CIPS (CuInP$_2$S$_6$) by r2SCAN+rVV10 (remark: without LO-TO splitting) -> top zone-centre optical mode 581 1/cm